Computed values

Calculations on F-exchanged Ge(100)-(2×1):Cl (one Cl per dimer atom) with 1.6 Cl per nm² converted to F (surface area of 1.28 nm² per cell) with r2SCAN+rVV10 (remark: this method missed its lab check on level shifts) yield a shift of the vacuum level from the unmodified surface (against the potential deep in the slab) of 0.14 eV. With rev-vdW-DF2//r2SCAN+rVV10, we obtain for a rearranged, initially bare monoclinic ZrO2(001) surface in which 5.6 O atoms per nm² have each been replaced by 2 Cl (surface area of 1.07 nm² per cell) (remark: a rebuilt layer, which a real surface needn't reach) a shift of the vacuum level from the unmodified surface (against the potential deep in the slab) of 0.75 eV.